formula & system & functional & remark & correction to the r2SCAN barrier for migrating 10 Å from the lowest-energy site [eV] \\
\hline
Ag atom dissolved interstitially in amorphous HfSiO4 & charge +1, mean over cells & RPA on r²SCAN's orbitals & not checked against measurements; a learned potential made the glass; from 1 of 3 cells & 0.11 \\